Simulation summary

BaMgVF6 [Pbcn] / r²SCAN+U / mass density 4.45 g/cm3 / signed distance to the hull of all other phases (positive above) 15 meV per atom
WSe2 [P31m] / r²SCAN+rVV10 / enthalpy of formation -0.5 eV per atom; vs measured: WSe2 (P63/mmc): formation enthalpy -185.3 kJ/mol (298 K)
GeTa2Te6 [P1] / r²SCAN+rVV10 / mass density 7.78 g/cm3 / signed distance to the hull of all other phases (positive above) 29 meV per atom / cohesive energy 4.28 eV per atom / N(EF) 0.05 per eV per atom
cristobalite-type BAsO4 [I-4] / diffusion Monte Carlo on cohesion (with LDA's fixed nodes, against r²SCAN+rVV10) / DMC correction to E_coh -0.06 eV per atom
HfInBiSe [C2/c] / r²SCAN+rVV10 / atomic volume 26 Å³/atom
MgZnBe4N4 [P-3m1] / r2SCAN / mass density 3.96 g/cm3 / cohesive energy 4.73 eV per atom
TaNbSi2N6 [C2/c] / PET-MAD, harmonic, on a structure that the potential relaxed and DFT didn't / lowest zone-center optical phonon frequency (MLIP, imaginary shown as negative) 94 cm-1 / MLIP highest zone-center phonon frequency without the non-analytical correction 1051 cm-1 / minimum phonon frequency over cell-doubling q-points with a machine-learned interatomic potential (negative values denote imaginary frequencies) 67 cm-1 / most negative phonon frequency (MLIP, 0 if no imaginary modes) 0 cm-1 / MLIP maximum phonon frequency 1092 cm-1 / MLIP-predicted mean phonon wavenumber 497 cm-1
VMn2Pd3 [Amm2] / r2SCAN / enthalpy of formation -0.3 eV per atom
Ca3CTe [C2/m] / r2SCAN / enthalpy of formation -0.8 eV per atom
Na2MnN2 [Ibam] / r2SCAN / mass density 3.30 g/cm3 / signed distance to the hull of all other phases (positive above) -29 meV per atom / cohesive energy 3.37 eV per atom
La3LuO6 [P2_1/c] / r2SCAN / net spin moment 0.0 μB per atom
PdF4 [Fdd2] / HSE06 / computed band-gap energy 3.0 eV